formula; symmetry; case; functional; remark; isotropic ¹⁷⁷Hf hyperfine coupling a [MHz]; axial ¹⁷⁷Hf hyperfine coupling b (A∥ = a + 2b) [MHz]
monoclinic HfO2; P21/c; Ta on Hf's site next to interstitial N, charge +1, spin 1/2, about C1 symmetry, nucleus: Hf with 6 O at 2.03 to 2.24 Å and 1 N at 2.20 Å, 2.2 Å from the atom with the most spin; PBEsol on HSE06 geometries; "hardly checked against measurements for such a metal; this charge is never the stable one; the isotropic part lacks core polarization"; 8.73; 1.41
hafnium zirconate (HfZrO4); Pc; Al_Hf-Al_Zr, polar orthorhombic phase, Hf and Zr in alternate (001) planes, charge -1, spin 1/2, about C1 symmetry, nucleus: Hf with 7 O at 2.00 to 2.42 Å, 2.42 Å from the atom with the most spin; PBEsol on HSE06 geometries; "this charge is never the stable one; the isotropic part lacks core polarization"; -10.3; -0.31